Computed values

oxygen vacancy near the a-Al2O3/a-InGaZnO4 interface, 2.5 Å into the amorphous InGaZnO4 from interface 2 / TASK (remark: one site in one model; a metastable level in HSE06; the glass itself may hold the carrier; a nearby site is lower; a lower state of another sort isn't counted; the same calculation in HSE06 missed its lab check) / thermodynamic charge-state transition energy (+1/0) measured from the valence band top of amorphous InGaZnO4 0.82 eV
missing O atom with S added, near the boundary of amorphous SiO2 on amorphous InGaZnO4 (model 2), 1.3 Å into the amorphous InGaZnO4 from interface 2 / HISS (remark: one site in one model; includes a wider rearrangement of the stack; an unsure charge correction; its depth differs with its charge; the same calculation in HSE06 missed its lab check) / thermodynamic charge-state transition energy (+4/+2) measured from the valence band top of amorphous InGaZnO4 2.40 eV